Computed values

Q: What does r²SCAN ΔSCF on r²SCAN+rVV10 geometries give for a surface Si atom (bonded to 3 N, and to O of the adsorbate; 1.7 Å below the adsorbate-free surface's top heavy atom) beside reacted O2 (split into O (on Si) and H2NO (with NH2 from the slab, with no bond to the surface)) on β-Si3N4(10-10) with 4.5 NH2 and 4.5 NH per nm² (coverage 0.76 per nm²) (remark: its lab check passed, but had no case like this; other products may be lower)?
A: The Si 2p3/2 binding energy (referenced to the vacuum level of the adsorbate-free surface, calibrated to one measured line) is 105.26 eV, the XPS chemical shift of Si 2p3/2 from the substrate component is -0.31 eV, the Si 2p3/2 CLS in the initial-state approximation, relative to the substrate peak is -0.33 eV and the final-state component of the Si 2p3/2 CLS (referenced to the substrate line) is 0.02 eV.

Task: estimate the r²SCAN ΔSCF on r²SCAN+rVV10 geometries result for a surface Si atom (bonded to 3 Si, and to F of the adsorbate; 2.9 Å below the adsorbate-free surface's top heavy atom) beside reacted SF4 (split into F2S (with no bond to the surface) and 2 × F (on Si)) on Si(100)-(2×1) with one OH and one H coadsorbed on each dimer in a non-alternating arrangement along the row (at a coverage of 0.85/nm²) (remark: its lab check passed, but had no case like this; the surface is metastable, as it has a lower form; other products may be lower).
Answer: Si 2p3/2 binding energy (referenced to the vacuum level of the adsorbate-free surface, calibrated to one measured line) 104.59 eV, XPS chemical shift of Si 2p3/2 from the substrate component 1.02 eV, Si 2p3/2 CLS in the initial-state approximation, relative to the substrate peak 0.66 eV and final-state component of the Si 2p3/2 CLS (referenced to the substrate line) 0.36 eV

Q: What does PBEsol ΔSCF on r²SCAN+rVV10 geometries give for a surface Si atom (bonded to 3 Ge, and to F of the adsorbate; 0.4 Å below the adsorbate-free surface's top heavy atom) beside reacted F2 (split into 2 × F (on Si)) on clean Si0.5Ge0.5(100)-p(2×2) with buckled dimers (at a coverage of 0.82/nm²) (remark: one random arrangement of the alloy; other products may be lower)?
A: The Si 2p3/2 binding energy (referenced to the vacuum level of the adsorbate-free surface, calibrated to one measured line) is 105.06 eV and the XPS chemical shift of Si 2p3/2 from the substrate component is 0.77 eV.

Q: What does r²SCAN ΔSCF on r²SCAN+rVV10 geometries give for a surface Si atom (bonded to 4 O, and to O of the adsorbate; 3.1 Å below the adsorbate-free surface's top heavy atom) beside intact adsorbed BuPO3H2 on a-SiO2 with F coverage of 4.1 nm⁻² (at a coverage of 0.69/nm²) (remark: its lab check passed, but had no case like this; one small patch, and a learned potential made the glass; the surface is metastable, as it has a lower form)?
A: The Si 2p3/2 binding energy (referenced to the vacuum level of the adsorbate-free surface, calibrated to one measured line) is 109.56 eV, the XPS chemical shift of Si 2p3/2 from the substrate component is 0.05 eV, the Si 2p3/2 CLS in the initial-state approximation, relative to the substrate peak is 0.27 eV and the final-state component of the Si 2p3/2 CLS (referenced to the substrate line) is -0.22 eV.

Q: What does PBEsol ΔSCF on r²SCAN+rVV10 geometries give for a Si atom (in Br3Si; bonded to 3 Br, and to O of the surface) of reacted SiBr4 (split into Br3Si (on Hf and O) and Br (on Hf)) on bare m-HfO2(-111) surface (at a coverage of 0.76/nm²) (remark: its lab check passed, but had no case like this; other products may be lower)?
A: The Si 2p3/2 binding energy (referenced to the vacuum level of the adsorbate-free surface, calibrated to one measured line) is 108.50 eV.

Q: What does PBEsol ΔSCF on r²SCAN+rVV10 geometries give for a surface Si atom (bonded to 2 Si and 3 Ti, and to N of the adsorbate; 0.1 Å below the adsorbate-free surface's top heavy atom) beside intact adsorbed NH on pristine C54 TiSi2(001) (at a coverage of 0.64/nm²) (remark: its lab check passed, but had no case like this; the thin slab distorts; the surface is metastable, as it has a lower form)?
A: The BE(Si 2p3/2) relative to the Fermi edge with single-line experimental calibration is 99.90 eV and the XPS chemical shift of Si 2p3/2 from the substrate component is 0.75 eV.